First-principles data

With DFT-PBE, we obtain for trigonal Mg1 Te3 Zn2 (space group P3m1) a volume per atom of 31.1 Å3/atom.
With DFT-PBE, we obtain for orthorhombic N4 Nb3 Ta1 (space group Pmm2) (at 1.5 GPa) a volume per atom of 10.9 Å3/atom.
Calculations on tetragonal Co6 Nb1 W1 (space group P4/mmm) (+2.4% biaxial strain in the (001) plane) with PET-MAD-S 1.6 (machine-learned potential) yield a volume per atom of 11.8 Å3/atom.
With PET-OMat-S (machine-learned potential), we obtain for rhombohedral Cu3 Ni3 Sn2 (space group R-3m) (at 20 GPa) a volume per atom of 12.2 Å3/atom.
Calculations on orthorhombic As1 B1 In1 P1 (space group Pmm2) with PET-OMat-S (machine-learned potential) yield a volume per atom of 19.3 Å3/atom.
With PET-OMat-S (machine-learned potential), we obtain for SnGeO4 (space group Cmmm) (-2% biaxial strain in the (001) plane) a volume per atom of 10.9 Å3/atom.
With DFT-PBE, we obtain for orthorhombic K1 O6 Sc1 Sn2 (space group Amm2) a volume per atom of 13.8 Å3/atom.
With DFT-PBEsol, we obtain for cubic Cr1 S2 (space group Fd-3m) a volume per atom of 16.8 Å3/atom.